Simulation summary

We ran r²SCAN ΔSCF on an O atom (neighbours Zn at 1.93 Å (which has 4 O), Zn at 1.98 Å (5 O), Ga at 2.07 Å (6 O), In at 2.11 Å (6 O)) in amorphous InGaZnO4 quenched at 270 K/ps (defect-free, quenched sample 1) (remark: not checked against measurements; a learned potential made the glass) and found that its core-level O 1s binding-energy shift (relative to its element's mean in the defect-free film) is 0.56 eV.
When CH3 adsorbed on Ru(0001) precovered with 1.3 (EtCp) per nm² (1.59 nm² cell) is calculated with r²SCAN+rVV10//rev-vdW-DF2 (remark: the same calculation in rev-vdW-DF2 missed its lab check on clean surfaces; the clean surface's cell may differ in width), the change in adsorption energy from the clean surface (positive if weaker) is 0.18 eV.
When a loss peak (mostly the O-H stretch of OH bonded to Si; the higher in wavenumber of 2 such) in the infrared difference spectrum (after less before, reacting groups only, field normal to the surface, 20 cm-1 line width) of the step O-SiH2I* + H2O → O-SiH2(OH)* + HI (earlier: SiH2I2 binds at O-H and loses I as HI) on hydroxylated (101) face of α-cristobalite SiO2 with 4.9 OH nm⁻² present as single silanols (1.6 nm² cell) is calculated with r²SCAN+rVV10 (remark: such values missed their lab check in r2SCAN+rVV10; the product may have lower forms), the harmonic wavenumber is 3838 cm-1.
We ran HSE06 ΔSCF on r²SCAN+rVV10 geometries on an O atom (bonded to C, and to Hf of the surface) of intact adsorbed CF3COOH on amorphous HfO2 with 6.7 OH per nm² (coverage 0.84 per nm²) (remark: not checked against measurements; one small patch, and a learned potential made the glass; at best metastable, as a reacted form is lower; a bond of the surface opens) and found that its core-level O 1s binding-energy shift (relative to O bonded to C in gaseous CF3COOH) is -3.57 eV.